Calculated properties

Formula & Symmetry & Case & Functional & Remark & On-site force constant of Mo (in any direction) [eV/Å²] \\
\hline
3C-SiC & F$\bar{4}$3m, #216 & Mo substitutional on Si (MoSi), charge state +2 & DFT-HSE06 & from a small supercell, whose images affect the defect strongly & 34.9 \\